First-principles data

HSE06 ΔSCF on r2SCAN+rVV10 geometries gives an S atom (bonded to Si and Ge of the surface) of adsorbed atomic S on H:Si0.5Ge0.5(100)-(2×1) with both atoms of every dimer singly H-terminated (adsorbate coverage of 0.82 per nm²) (remark: not checked against measurements; one random arrangement of the alloy; a bond of the surface opens) a ΔEB(S 2p3/2) relative to S bound to 2 H in H2S(g) of -3.92 eV.